We ran DFT-PBEsol on Ti2CGe MAX phase (P63/mmc) (remark: doubtful) and found that its density of states at the Fermi level is 0.390 states/eV per atom.

When Ga2HgSn (Cm) is calculated with DFT-PBEsol, the density of states at the Fermi level is 0.422 states/eV per atom.

When MgSiP2 (R-3m) is calculated with revPBE, the density of states at the Fermi level is 0.380 states/eV per atom and the mean Fermi velocity is 8.350 10⁵ m/s.

We ran DFT-PBE on InBP2 (R3m) (under 6 GPa pressure) and found that its density of states at the Fermi level is 0.223 states/eV per atom and its mean Fermi velocity is 4.923 10⁵ m/s.